At the harmonic transition-state theory on rev-vdW-DF2 level, the surface reaction CHCCHCHCHO_ads → CHCCHCHCO_ads + H_ads on single-crystal Mo(110) (remark: this method missed its lab check on barriers) shows a log10 of the forward rate constant in s⁻¹ (200 °C) of 11.3, a log10 of the forward rate constant in s⁻¹ (300 °C) of 11.6, a log10 of the forward rate constant in s⁻¹ (400 °C) of 11.9, a log10 of the backward rate constant in s⁻¹ (300 °C, per site at unit coverages) of 5.3 and a log10 of the reaction probability per collision from the gas (300 °C) of 0.0.

At the harmonic transition-state theory on rev-vdW-DF2 level, the reaction dmpd* → CH3C(CH2)CC(CH2)CH3* + H* on Ru(10-11) (dmpd: 2,4-dimethylpentadienyl) (remark: this method missed its lab check on barriers) shows a log10 of the forward rate constant in s⁻¹ (200 °C) of 11.2, a log10 of the forward rate constant in s⁻¹ (300 °C) of 11.5, a log10 of the forward rate constant in s⁻¹ (400 °C) of 11.8 and a log10 of the backward rate constant in s⁻¹ (300 °C, per site at unit coverages) of 6.5.

At the harmonic transition-state theory on rev-vdW-DF2 level, RhCl(PF3)2* dissociation into RhCl(PF3)* and PF3* on Cl-precovered Rh(111) (6.4 Cl/nm²) (1.57 nm² cell) (remark: this method missed its lab check on clean surfaces' barriers; the saddle has no imaginary mode on a rigid slab; the saddle is mainly another motion than the bond's breaking; may be too fast, as any rise to the separated fragments isn't counted) shows a log10 of the forward rate constant in s⁻¹ (200 °C) of -0.2, a log10 of the forward rate constant in s⁻¹ (300 °C) of 2.1 and a log10 of the forward rate constant in s⁻¹ (400 °C) of 3.8.